formula & space group & system & method & remark & result \\
\hline
Al2Ga2PSb3 & Amm2 & - & r2SCAN0 & doubtful: it includes the strain energy of another functional's geometry & alloy formation enthalpy from the Amm2 parent compounds Ga$_4$PSb$_3$ and Al$_4$PSb$_3$ -0.308 meV per atom \\
AlGaO$_3$ (11$\bar{2}$0) & R3c & 9.8 Å film & DFT (PBEsol) & - & average nearest-neighbor distance 1.858 Å; slab thickness between the outermost nuclei 9.344 Å; separation of the closest pair of atoms 1.759 Å \\
Mo$_4$SSe$_4$Te$_3$ & Pm & - & DFT (LDA) & - & CBM effective mass 0.56 m₀ \\
YSb$_2$O$_4$Br & P4/mmm & - & DFT (PBEsol) & - & lattice parameter along the a axis 3.778 Å; lattice parameter c 8.887 Å; ρ$_{calc}$ 6.235 g/cm³; average nearest-neighbor distance 2.331 Å; mean Sb–neighbor distance (4 nearest neighbors) 2.160 Å \\
Cr3B4 & Immm & (100) surface, 7.2 Å film & MACE-MPA-0 (machine-learned potential) & - & surface energy γ 3.42 J/m2 \\
GaAl2As3 & - & (010) film, about 12 Å thick ({110} on the underlying cubic axes), with P for the outermost As & revPBE & - & ionization energy 5.22 eV \\
Hf$_2$Zr$_2$S$_4$Te$_3$Se & - & free-standing 2D crystal & DFT (PBEsol) & doubtful: it includes the strain energy of another functional's geometry & E$_{mix}$ (reference: HfZrS$_2$Se$_2$ and HfZrS$_2$Te$_2$ sheets of the same type) -1.040 meV per atom \\
In$_3$AlGaP$_5$ (010) & Cm & 4.0 Å film & DFT (PBEsol) & - & surface energy γ 0.63 J/m2 \\